formula, symmetry, case, theory, remark, result
CoPdNi14, Amm2, "neutral Ni vacancy (site 4 of 7), 48-atom cell", PBEsol, doubtful, net μ_spin per cell 32.4 Bohr magnetons
orthorhombic AlLa3O6, Cmc21, "H substituting for O (HO) (site 3 of 4), 1 out of 24", PBEsol, -, net μ_spin per cell 1 Bohr magnetons; largest single-site spin moment (m_max) 0.044 Bohr magnetons
La4N2Se3, C2/c, "Ge substituting for N, 12.5% Ge", PBEsol, doubtful: this method may have relaxed the cell to another structure than the given one, net μ_spin per cell 0.398 Bohr magnetons; largest single-site spin moment (m_max) 0.011 Bohr magnetons
La2FeSnO6, R-3, "Zr substituting for La, 1 in 6", optB86b-vdW+U, not the ground state, net μ_spin per cell 13 Bohr magnetons; largest single-site spin moment (m_max) 4.323 Bohr magnetons
In5AlP5Sb, P3m1, "Ge substituting for P (site 2 of 5), 1 in 15", r²SCAN50, doubtful, net μ_spin per cell 0.000 Bohr magnetons; largest single-site spin moment (m_max) 0.000 Bohr magnetons
Nb3TeCl7, -, "neutral Cl vacancy (site 3 of 3) in a sheet, 33-atom cell", r2SCAN, -, net μ_spin per cell 1 Bohr magnetons; largest single-site spin moment (m_max) 0.206 Bohr magnetons
cubic CoMnSnTi, F-43m, "neutral Mn on the Ti site (MnTi), 32-atom simulation cell", r²SCAN+rVV10, "doubtful: the cells may be in different spin or electronic states, so their differences needn't come from the stated change", net μ_spin per cell 23 Bohr magnetons
zinc telluride, -, "Ta substituting for Zn (TaZn), 1 out of 16", rMS-RPBEl, "doubtful: the moment doesn't fit the electron count, so bands are partly filled on this k-mesh", net μ_spin per cell 2.75 Bohr magnetons; largest single-site spin moment (m_max) 1.495 Bohr magnetons
tetragonal ordered InP0.8As0.2, I-4, "neutral In monovacancy (VIn) (next to 1 As and 3 P), 30-atom simulation cell", PBEsol, "doubtful: the moment doesn't fit the electron count, so bands are partly filled on this k-mesh", net μ_spin per cell 0.539 Bohr magnetons; largest single-site spin moment (m_max) 0.100 Bohr magnetons
tetragonal NpOSe, P4/nmm, "Sb substituting for Se (SbSe), 1 out of 8", HISS, -, net μ_spin per cell 26.51 Bohr magnetons; largest single-site spin moment (m_max) 3.224 Bohr magnetons
trigonal Al3MnSc3Si2, P31m, "neutral Sc monovacancy (VSc), 27-atom simulation cell", HSE06, not the ground state; doubtful, net μ_spin per cell 8.176 Bohr magnetons
pyrochlore indium germanate, -, "Rh substituting for In (RhIn), 1 out of 8", PBEsol, -, net μ_spin per cell 2 Bohr magnetons; largest single-site spin moment (m_max) 1.204 Bohr magnetons